First-principles data

α-germanium telluride, (01-15) surface; r2SCAN+rVV10; semilocal electron affinity: 4.13 eV; semilocal ionisation energy: 4.68 eV; vs experimental value: GeTe (R3m): electron affinity = 4.2 eV (2e+20 carriers per cm³, from Al-Al2O3-GeTe junction, tunnelling)
Ag3AsS2Te2 [C2], (101) surface; r2SCAN+rVV10; semilocal electron affinity: 4.70 eV; semilocal ionisation energy: 5.33 eV
Pb4S4SnTe [R3m], (0001) surface; r2SCAN+rVV10 (remark: about 0.3 eV less on a face of like energy); semilocal electron affinity: 3.98 eV; semilocal ionisation energy: 4.31 eV
Pb2LuTaO6 [I4/m], (110) surface; r²SCAN (remark: from the mean of two faces 0.5 eV apart; about 0.7 eV more on a face of like energy; the crystal distorts in a learned potential); semilocal electron affinity: 2.40 eV; semilocal ionisation energy: 4.96 eV